First-principles data

Compound & Case & Functional & Remark & Reaction enthalpy at 298 K [kJ/mol] \\
\hline
gas-phase addition pathway from OsO$_{4}$ + H$_{2}$ to OsH(O)$_{3}$(OH) & - & CCSD(T)//ωB97X-D3(BJ) & not checked against measurements; a species has a lower, rearranged form & 62.6 \\
gas-phase addition pathway from WOF$_{4}$ + BH$_{3}$ to WH(BH$_{2}$O)F$_{4}$ & - & PW6B95-D3(BJ)//ωB97X-D3(BJ) & not checked against measurements & -28.0 \\
gas-phase reaction AlFI2 → AlF + I2 & - & rev-vdW-DF2//PBE0-D3(BJ) & not checked against measurements & 291.9 \\
gas-phase oxidative addition of H$_{2}$ to IrCl(CO)$_{3}$ to form IrH$_{2}$Cl(CO)$_{3}$ & - & PBE0-D3(BJ)//ωB97X-D3(BJ) & the same calculation in ωB97M-V missed its lab check on transition metals' reaction enthalpies & -27.2 \\
gas-phase reaction Ir(CH2CHCH2)(CO)3 → Ir(CO)3 + CH2CHCH2 & - & ωB97M-V//PBE0-D3(BJ) & not checked against measurements & 273.9 \\
the gas-phase reaction BH2N(C(CH3)(NCH(CH3)2))(CH(CH3)2) → BH2N(C(CH3)(NCHCH3))(CH(CH3)2) + CH3 & - & optB88-vdW//PBE0-D3(BJ) & not checked against measurements & 295.2 \\
gas-phase reaction CH3NCHC(CH2)OH → CH2C(OH)CHN + CH3 & - & ωB97M-V//PBE0-D3(BJ) & - & 335.6 \\
gas-phase reaction Al(Me-amd)(CH3)2 → Al(Me-amd)(CH3) + CH3 & Me-amd: N,N'-dimethylacetamidinate & optB88-vdW//PBE0-D3(BJ) & not checked against measurements & 336.4 \\
gas-phase reaction MoCl5 + Si(OH)(OSiH3)3 → Mo(OH)Cl4 + SiCl(OSiH3)3 & second reactant: a molecular model of a lone silanol; surface modeled: silica & PBE0-D3(BJ)//ωB97X-D3(BJ) & not checked against measurements & 5.0 \\
the gas-phase protolysis NiCp2 + HCl → NiCpCl + CpH & - & PW6B95-D3(BJ)//ωB97X-D3(BJ) & the same calculation in ωB97M-V missed its lab check on transition metals' reaction enthalpies & 11.9 \\
gas-phase reaction Al(NEt2)3 → AlH(NEt2)2 + EtN=CHMe & - & CCSD(T)//PBE0-D3(BJ) & not checked against measurements & 142.2 \\
the gas-phase reaction TeH(NMe2) → Te + HNMe2 & - & CCSD(T)//PBE0-D3(BJ) & not checked against measurements; spin-orbit coupling is treated only roughly & 55.0 \\